Simulation summary

At the r2SCAN+rVV10 level, MoReSSe3 [P3m1] (remark: doubtful: it includes the strain energy of another functional's geometry) shows a ΔE_f of -0.49 eV atom⁻¹.
At the DFT (PBE) level, GePb3C3Sn [Pmm2] shows a D(E) averaged from about 0.2 eV below to about 0.2 eV above E_F of 0.166 states/eV per atom.
According to r2SCAN meta-GGA, ZrMoN2 [P-3m1] (remark: doubtful: it includes the strain energy of another functional's geometry) has a ΔE_f of -0.97 eV atom⁻¹.
At the PET-OMat-S (machine-learned potential) level, ordered In0.8Ga0.2As0.2Sb0.8 [R-3m] shows a bulk modulus B of 48 GPa.